formula	space group	system	theory	result	observed
LiNbO3-type zinc metagermanate	-	-	r²SCAN	calculated density 6.52 g/cm3; energy above the lowest-energy combination of other phases 81 meV per atom; atomisation energy per atom 4.47 eV per atom	-
β-magnesium silver antimonide	-	-	r²SCAN	calculated density 6.33 g/cm3; energy above the lowest-energy combination of other phases 46 meV per atom; atomisation energy per atom 2.62 eV per atom; DOS at the Fermi level 0.10 per eV per atom	-
scandium oxyiodide	C2/m, No. 12	-	r²SCAN+D4	calculated density 4.61 g/cm3; energy above the lowest-energy combination of other phases -18 meV per atom	-
ScVO$_2$(SeO$_3$)$_2$	P2$_1$/c, No. 14	-	r²SCAN+rVV10	calculated density 4.02 g/cm3; energy above the lowest-energy combination of other phases -13 meV per atom; atomisation energy per atom 5.11 eV per atom	density 3.938 g/cm³ (α, calculated from X-ray cell)
Ni$_3$HgSnS$_2$	R$\bar{3}$m, No. 166	-	r²SCAN	calculated density 8.06 g/cm3; atomisation energy per atom 3.71 eV per atom; DOS at the Fermi level 0.301 per eV per atom	-
elpasolite K$_2$LiScF$_6$	-	-	r²SCAN	calculated density 3.03 g/cm3; energy above the lowest-energy combination of other phases -19 meV per atom; atomisation energy per atom 4.87 eV per atom	-
zirconium carbosulfide MAX phase	-	-	r²SCAN	calculated density 6.06 g/cm3; energy above the lowest-energy combination of other phases -56 meV per atom; DOS at the Fermi level 0.18 per eV per atom	density 6.2 g/cm³ (theoretical density from lattice parameters)
FeCoSi$_4$	P4/mmm, No. 123	-	r²SCAN	calculated density 4.97 g/cm3; energy above the lowest-energy combination of other phases 107 meV per atom; atomisation energy per atom 4.91 eV per atom; DOS at the Fermi level 0.57 per eV per atom	-
LiZr$_2$Te$_3$	R3m, No. 160	-	r²SCAN	calculated density 6.41 g/cm3; atomisation energy per atom 4.37 eV per atom; DOS at the Fermi level 0.568 per eV per atom	-
NaB$_2$N$_2$	P2$_1$, No. 4	-	r²SCAN+rVV10	calculated density 1.42 g/cm3; atomisation energy per atom 5.71 eV per atom; DOS at the Fermi level 0.101 per eV per atom	-
Cs$_2$CaSiTe$_4$	I$\bar{4}$2m, No. 121	-	r²SCAN+rVV10	calculated density 4.46 g/cm3; atomisation energy per atom 3.38 eV per atom	-
Hg$_3$BO$_3$	R$\bar{3}$, No. 148	-	r²SCAN	calculated density 9.02 g/cm3; energy above the lowest-energy combination of other phases 29 meV per atom; atomisation energy per atom 3.38 eV per atom	-
B2 PdAl	-	-	r²SCAN	calculated density 7.81 g/cm3; energy above the lowest-energy combination of other phases 35 meV per atom; atomisation energy per atom 4.74 eV per atom; DOS at the Fermi level 0.29 per eV per atom	density 7.812 g/cm³ (cubic, phase stable above 1128 K, X-ray)
Sc3Hf3OsSb2	P-62m	-	r²SCAN	calculated density 9.23 g/cm3; energy above the lowest-energy combination of other phases 86 meV per atom; atomisation energy per atom 5.58 eV per atom; DOS at the Fermi level 1.09 per eV per atom	-
Tl$_3$PbBi	I4mm, No. 107	-	r²SCAN+rVV10	calculated density 11.32 g/cm3; energy above the lowest-energy combination of other phases 29 meV per atom; atomisation energy per atom 2.54 eV per atom; DOS at the Fermi level 0.56 per eV per atom	-
Cs2As4O7	Pmma	-	r²SCAN+rVV10	calculated density 3.77 g/cm3; energy above the lowest-energy combination of other phases 32 meV per atom; atomisation energy per atom 4.10 eV per atom	-
CaZnAsH	R-3m	-	r²SCAN	calculated density 4.24 g/cm3; atomisation energy per atom 3.00 eV per atom	-
Li$_4$Au$_2$InGe	P$\bar{4}$m2, No. 115	-	r²SCAN	calculated density 7.99 g/cm3; energy above the lowest-energy combination of other phases -2 meV per atom; atomisation energy per atom 2.94 eV per atom; DOS at the Fermi level 0.25 per eV per atom	-
LiCuO	I4/mmm, No. 139	-	rev-vdW-DF2	calculated density 4.18 g/cm3; energy above the lowest-energy combination of other phases -35 meV per atom	-
Ar$_3$Hg	P6$_3$/mmc, No. 194	-	r²SCAN+D3	calculated density 2.56 g/cm3	-
LuAu$_4$	I4/m, No. 87	spin polarisation off	r²SCAN+rVV10	calculated density 17.56 g/cm3; atomisation energy per atom 4.59 eV per atom; DOS at the Fermi level 0.262 per eV per atom	-
Sc2OS	R-3m	-	r²SCAN	calculated density 4.03 g/cm3; energy above the lowest-energy combination of other phases 162 meV per atom; atomisation energy per atom 5.97 eV per atom; DOS at the Fermi level 0.13 per eV per atom	-
K$_2$TeI$_2$Cl$_4$	I4/m, No. 87	-	r²SCAN+rVV10	calculated density 3.37 g/cm3; energy above the lowest-energy combination of other phases 19 meV per atom; atomisation energy per atom 2.67 eV per atom	-
CaLaO(BO$_3$)	Pnma, No. 62	-	r²SCAN	calculated density 4.18 g/cm3; energy above the lowest-energy combination of other phases 29 meV per atom; atomisation energy per atom 6.66 eV per atom	-